Computed values

| compound | system | theory | remark | result |
|---|---|---|---|---|
| fluorinated α-Al2O3(0001), with 5.1 terminal F and 5.1 bridging F per nm² | recoil ejection of AlF from the surface, kick along the outward normal to the group AlF as a whole, which has 2 Al-O and 1 Al-F bonds to the surface and whose Al lies 1.61 Å below the highest atom, 1.37 nm² cell at 0 K | r2SCAN+rVV10 on r2SCAN geometries | not checked against measurements | frozen-atom removal energy (to take neutral AlF far away with every atom frozen) 10.91 eV |
| silicon (100) (clean p(2×2) asymmetric-dimer starting surface, HCl uptake 0.8 nm⁻²) | recoil ejection of Cl from the surface, kick along the outward normal to the Cl atom, which has 1 Cl-Si bond to the surface and is outermost, 1.18 nm² cell at 0 K | RPBE on r2SCAN geometries | the same calculation in r2SCAN missed its lab check on differences between elements' cohesive energies | frozen-atom removal energy (to take neutral Cl far away with every atom frozen) 3.87 eV |
| hydroxylated monoclinic HfO2(-111), with 2.3 terminal OH and 2.3 bridging OH per nm², then modified (OH replaced by Cl: 3.1 per nm²) | recoil ejection of Cl from the surface, kick along the outward normal to the Cl atom, which has 2 Cl-Hf bonds to the surface and lies 0.28 Å below the highest atom, 1.31 nm² cell at 0 K | HSE06 on r2SCAN geometries | not checked against measurements | frozen-atom removal energy (to take neutral Cl far away with every atom frozen) 5.57 eV |
| rearranged form of bare β-Si3N4(0001) | recoil ejection of N from the surface, kick along the outward normal to the N atom, which has 2 N-Si bonds to the surface and is outermost, 1.50 nm² cell at 0 K | PBEsol on r2SCAN geometries | not checked against measurements | frozen-atom removal energy (to take neutral N far away with every atom frozen) 8.00 eV |
| α-quartz SiO2(10-10) with 7.6 vicinal silanols per nm² | recoil ejection of OH from the surface, kick along the outward normal to the group OH as a whole, which has 1 O-Si bond to the surface and whose O lies 0.01 Å below the highest atom, 1.31 nm² cell at 0 K | HSE06 on r2SCAN geometries | not checked against measurements | frozen-atom removal energy (to take neutral OH far away with every atom frozen) 6.32 eV |
| (110)-oriented copper with 8.4 × 10¹⁴ chlorine atoms/cm² added to its bare surface | recoil ejection of Cl from the surface, kick along the outward normal to the Cl atom, which has 2 Cl-Cu bonds to the surface and is outermost, 0.72 nm² cell at 0 K | r²SCAN | this method missed its lab check on differences between elements' cohesive energies | frozen-atom removal energy (to take neutral Cl far away with every atom frozen) 3.50 eV |
| fluorinated MgO(111), with 13.1 bridging F per nm² | recoil ejection of F from the surface, kick along the outward normal to the F atom, which has 3 F-Mg bonds to the surface and is outermost, 0.91 nm² cell at 0 K | r²SCAN | not checked against measurements | frozen-atom removal energy (to take neutral F far away with every atom frozen) 7.99 eV |
| GaN(10-10) surface without adsorbates | recoil ejection of N from the surface, kick 50° from the outward normal at a random open azimuth to the N atom, which has 3 N-Ga bonds to the surface and is outermost, 0.99 nm² cell at 0 K | PBEsol on r2SCAN geometries | not checked against measurements | frozen-atom removal energy (to take neutral N far away with every atom frozen) 7.40 eV |
| (110)-oriented tungsten with 1.2 × 10¹⁴ oxygen atoms/cm² added to its bare surface | recoil ejection of O from the surface, kick along the outward normal to the O atom, which has 3 O-W bonds to the surface and is outermost, 0.85 nm² cell at 0 K | RPBE on r2SCAN geometries | the same calculation in r2SCAN missed its lab check on differences between elements' cohesive energies | frozen-atom removal energy (to take neutral O far away with every atom frozen) 6.82 eV |
| initially bare TiN(100), then modified (N replaced by 3 Cl: 1.4 per nm²) | recoil ejection of Cl from the surface, kick along the outward normal to the Cl atom, which has 4 Cl-Ti bonds to the surface and lies 0.95 Å below the highest atom, 0.71 nm² cell at 0 K | RPBE on r2SCAN geometries | not checked against measurements | frozen-atom removal energy (to take neutral Cl far away with every atom frozen) 4.07 eV |
| clean m-ZrO₂(-111) | recoil ejection of O from the surface, kick along the outward normal to the O atom, which has 2 O-Zr bonds to the surface and is outermost, 1.33 nm² cell at 0 K | PBEsol on r2SCAN geometries | not checked against measurements | frozen-atom removal energy (to take neutral O far away with every atom frozen) 9.85 eV |
| clean (100) surface of aluminum | recoil ejection of Al from the surface, kick along the outward normal to the Al atom, which has 8 Al-Al bonds to the surface and is outermost, 1.27 nm² cell at 0 K | r²SCAN | this method missed its lab check on differences between elements' cohesive energies | frozen-atom removal energy (to take neutral Al far away with every atom frozen) 4.20 eV |